Al4NiRh2 [R-3m, No. 166] was studied in HSE06, where its single-crystal elastic constant C33 equals 264.4 GPa, its single-crystal elastic constant C44 equals 81.17 GPa, its Poisson's ratio (Voigt–Reuss–Hill average) equals 0.280, its polycrystalline P-wave velocity equals 6.697 km/s, its isotropic aggregate V_S equals 3.702 km/s and its θ_D^el equals 508.7 K. Pb3Pd2 [P63/mmc, No. 194] was studied in HSE06, where its single-crystal elastic constant C33 equals 111.2 GPa, its single-crystal elastic constant C44 equals 28.63 GPa, its Poisson's ratio (Voigt–Reuss–Hill average) equals 0.369, its polycrystalline P-wave velocity equals 3.006 km/s, its isotropic aggregate V_S equals 1.368 km/s and its θ_D^el equals 159.3 K. NaLiSO4 [I-4, No. 82] was studied in PBEsol, where its single-crystal elastic constant C33 equals 47.11 GPa, its single-crystal elastic constant C44 equals 14.88 GPa, its Poisson's ratio (Voigt–Reuss–Hill average) equals 0.344, its polycrystalline P-wave velocity equals 5.077 km/s, its isotropic aggregate V_S equals 2.474 km/s and its θ_D^el equals 346.9 K. Within r2SCAN, ordered Ba0.5Ca0.5Te [P4/mmm, No. 123] is found to have a single-crystal elastic constant C33 of 80.47 GPa, a single-crystal elastic constant C44 of 14.47 GPa, a Poisson's ratio (Voigt–Reuss–Hill average) of 0.254, a polycrystalline P-wave velocity of 3.679 km/s, an isotropic aggregate V_S of 2.112 km/s and a θ_D^el of 206.1 K. Within HSE06, Zr6CAs [R-3, No. 148] is found to have a single-crystal elastic constant C33 of 201.6 GPa, a single-crystal elastic constant C44 of 42.29 GPa, a Poisson's ratio (Voigt–Reuss–Hill average) of 0.342, a polycrystalline P-wave velocity of 5.080 km/s, an isotropic aggregate V_S of 2.487 km/s and a θ_D^el of 305.6 K. Zn2Ag2Sr3Sb4 [P-3m1, No. 164] was studied in SOGGA, where its single-crystal elastic constant C33 equals 56.71 GPa, its single-crystal elastic constant C44 equals 13.63 GPa, its Poisson's ratio (Voigt–Reuss–Hill average) equals 0.315, its polycrystalline P-wave velocity equals 3.525 km/s, its isotropic aggregate V_S equals 1.831 km/s and its θ_D^el equals 203.7 K. KLaSeTe [R3m, No. 160] (on the lattice of LaTlSeTe) was studied in r2SCAN, where its single-crystal elastic constant C33 equals 44.91 GPa, its single-crystal elastic constant C44 equals 19.91 GPa, its Poisson's ratio (Voigt–Reuss–Hill average) equals 0.251, its polycrystalline P-wave velocity equals 3.559 km/s, its isotropic aggregate V_S equals 2.052 km/s and its θ_D^el equals 206.8 K. HfGaAlMgO6 [R3, No. 146] was studied in r2SCAN, where its single-crystal elastic constant C33 equals 294.1 GPa, its single-crystal elastic constant C44 equals 90.35 GPa, its Poisson's ratio (Voigt–Reuss–Hill average) equals 0.287, its polycrystalline P-wave velocity equals 7.128 km/s, its isotropic aggregate V_S equals 3.898 km/s and its θ_D^el equals 599.0 K. Ba2AlAgO4 [P4/mmm] was studied in HSE06, where its single-crystal elastic constant C33 equals 152.4 GPa, its single-crystal elastic constant C44 equals 27.61 GPa, its Poisson's ratio (Voigt–Reuss–Hill average) equals 0.317, its polycrystalline P-wave velocity equals 5.018 km/s, its isotropic aggregate V_S equals 2.596 km/s and its θ_D^el equals 345.7 K. Within SG4, Cd2SeTe [P3m1] is found to have a single-crystal elastic constant C33 of 72.94 GPa, a single-crystal elastic constant C44 of 11.21 GPa, a Poisson's ratio (Voigt–Reuss–Hill average) of 0.366, a polycrystalline P-wave velocity of 3.314 km/s, an isotropic aggregate V_S of 1.525 km/s and a θ_D^el of 162.5 K. Within CAM-B3LYP+SOC, LuNaTe2 [P63/mmc, No. 194] is found to have a single-crystal elastic constant C33 of 59.31 GPa, a single-crystal elastic constant C44 of 2.47 GPa, a Poisson's ratio (Voigt–Reuss–Hill average) of 0.348, a polycrystalline P-wave velocity of 2.817 km/s, an isotropic aggregate V_S of 1.361 km/s and a θ_D^el of 143.7 K. AlHf2C [P63/mmc, No. 194] (on the lattice of Ta2AlC) was studied in PBEsol, where its single-crystal elastic constant C33 equals 390.1 GPa, its single-crystal elastic constant C44 equals 151.5 GPa, its Poisson's ratio (Voigt–Reuss–Hill average) equals 0.262, its polycrystalline P-wave velocity equals 6.038 km/s, its isotropic aggregate V_S equals 3.430 km/s and its θ_D^el equals 469.8 K.